{"formula": "tetragonal BaTiO3", "sg": "P4mm", "case": "B on Ti's site", "xc": "DD-RSH-CAM", "remark": "the perfect host is probably unstable at 0 K; this charge state isn't settled", "minimum B–O interatomic distance in charge state +1 [Å]": 1.37, "B off-site displacement, q = +1 [Å]": 0.98}